First-principles data

Within GGA-PBEsol, ordered In0.25Al0.75As(100) surface (space group I4/mmm) (film 5.4 angstroms in thickness) is found to have a computed band gap of 0.00 eV.
In2AlGaS6 (space group R3) was studied in GGA-PBE, where its formation enthalpy equals -0.63 eV per atom.
Within GGA-PBE, InGaB2Sb4 (space group Cm) is found to have a highest Gamma-point phonon wavenumber of the calculated cell of 510.4 cm-1.
An isolated sheet of ordered ThSe0.5S2.5 (space group Pm) (2 layers thick) was studied in rVV10, where its computed band gap equals 1.39 eV.
V2CO(11-20) surface (space group R-3m) (film 5.9 angstroms in thickness) was studied in GGA-PBE, where its near-Fermi-level density of states (DOS, window half-width ≈ 0.2 eV) equals 0.688 states/eV per atom.
Within GGA-PBE, Ti3CN2(10-10) surface (space group P-3m1) (film 10.5 angstroms in thickness) is found to have a work function of 3.86 eV.
Within LDA, the (110) surface of zinc-blende CdSe (space group F-43m) (6.5 Å film) is found to have a conduction band minimum below the vacuum level of 4.30 eV. In the lab, CdSe (wurtzite, P63mc) shows an electron affinity of 4.95 eV (300 K).
alpha-Ti (space group P63/mmc) was studied in r²SCAN, where its near-Fermi-level density of states (DOS, window half-width ≈ 0.2 eV) equals 0.901 states/eV per atom and its mean Fermi speed equals 3.162 10⁵ m/s.